We ran DFT (r2SCAN) on PtP (R-3m) (-4.5% biaxial strain in the (0001) plane) (remark: doubtful) and found that its strain energy is 8.272 meV atom⁻¹.